{"compound": "Mg₂Cu₂SnSb", "space_group": "P4̄m2", "method": "r²SCAN", "remark": "doubtful: it includes the strain energy of another functional's geometry", "energy of mixing from MgCuSn and MgCuSb in the F-43m structure [meV/atom]": -4.499}
{"compound": "MgCu₂GeTe₄", "space_group": "I4̄2m", "system": "at a pressure of 6 GPa", "method": "r²SCAN", "lattice constant a [Å]": 5.985, "lattice constant c [Å]": 11.55, "density [g/cm³]": 5.898, "mean distance to the nearest neighbour [Å]": 2.528, "shortest distance from Ge to its first shell of neighbours [Å]": 2.566, "longest distance from Ge to its first shell of neighbours [Å]": 2.566}